Calculated properties

Compound; Case; Functional; Remark; Result
α-cristobalite SiO2(101) with 4.9 single Si-OH groups per nm²; "reaction O-BCl2* + H2O → O-BCl(OH)* + HCl (co-reactant's ligand exchange; following O-H* + BCl3 → O-BCl2* + HCl; the grafted B is bonded to one O of the surface), surface supercell of 1.63 nm²"; transition-state theory on rev-vdW-DF2//r²SCAN+rVV10; r2SCAN+rVV10 missed its lab check on barriers; "log10 of the rate of crossing the barrier in s⁻¹ (from the gas at 1 Torr, per free site, 300 °C) 4.8; log10 of the rate of crossing the barrier in s⁻¹ (from the gas at 1 Torr, per free site, 400 °C) 4.2; log10 of the rate constant of crossing the barrier in s⁻¹ (from the adsorbed state, 100 °C) 8.6; log10 of the rate constant of crossing the barrier in s⁻¹ (from the adsorbed state, 200 °C) 9.4; log10 of the rate constant of crossing the barrier in s⁻¹ (from the adsorbed state, 300 °C) 9.9; log10 of the rate constant of crossing the barrier in s⁻¹ (from the adsorbed state, 400 °C) 10.2"
H-covered Si(001)-2×1, strained by +1.5% in its plane; reaction SiCl2(g) + H* → SiHCl2* (insertion in a surface bond) at a surface Si atom, 2.44 nm² cell; transition-state theory on ωB97M-V//r²SCAN+rVV10; not checked against measurements; "log10 of the rate of crossing the barrier in s⁻¹ (from the gas at 1 Torr, per free site, 400 °C) -0.9; log10 of the rate of crossing the barrier in s⁻¹ (from the gas at 1 Torr, per free site, 600 °C) -0.3; log10 of the rate of crossing the barrier in s⁻¹ (from the gas at 1 Torr, per free site, 800 °C) 0.1; log10 of the rate of crossing the barrier in s⁻¹ (from the gas at 1 Torr, per free site, 1000 °C) 0.4; log10 of the rate constant of crossing the barrier in s⁻¹ (from the adsorbed state, 400 °C) 6.1; log10 of the rate constant of crossing the barrier in s⁻¹ (from the adsorbed state, 600 °C) 7.5"
β-Si3N4(0001) surface with 6.0 NH2 groups and 6.0 NH groups per nm²; "etch step (*N)2(*NH)SiF + HF(g) → (*N)2SiF2···*NH2 (HF adding across the Si-N back bond (to *NH); biaxially strained by +4%), in-plane cell area of 1.62 nm²"; transition-state theory on HSE06-D3(BJ)//r²SCAN+rVV10 with a ωB97M-V cluster correction; "r2SCAN+rVV10 missed its lab check on barriers; a higher saddle may lie on the way"; "log10 of the rate of crossing the barrier in s⁻¹ (from the gas at 1 Torr, per free site, 250 °C) -4.0; log10 of the rate of crossing the barrier in s⁻¹ (from the gas at 1 Torr, per free site, 600 °C) -1.5; log10 of the rate constant of crossing the barrier in s⁻¹ (from the adsorbed state, 25 °C) -9.6; log10 of the rate constant of crossing the barrier in s⁻¹ (from the adsorbed state, 250 °C) -0.2; log10 of the rate constant of crossing the barrier in s⁻¹ (from the adsorbed state, 600 °C) 4.9"
H-terminated Si0.5Ge0.5(100)-(2×1) with one H per dimer atom; reaction Si-H* + SiH2Cl2 → Si-SiH2Cl* + HCl (ligand exchange on a hydrogen-ended surface), surface supercell of 1.22 nm²; transition-state theory on HSE06-D3(BJ)//r²SCAN+rVV10; "not checked against measurements; one random arrangement of the alloy"; "log10 of the rate of crossing the barrier in s⁻¹ (from the gas at 1 Torr, per free site, 100 °C) -17.3; log10 of the rate of crossing the barrier in s⁻¹ (from the gas at 1 Torr, per free site, 200 °C) -13.2; log10 of the rate of crossing the barrier in s⁻¹ (from the gas at 1 Torr, per free site, 300 °C) -10.5; log10 of the rate of crossing the barrier in s⁻¹ (from the gas at 1 Torr, per free site, 400 °C) -8.6; log10 of the rate constant of crossing the barrier in s⁻¹ (from the adsorbed state, 100 °C) -11.3; log10 of the rate constant of crossing the barrier in s⁻¹ (from the adsorbed state, 200 °C) -6.2"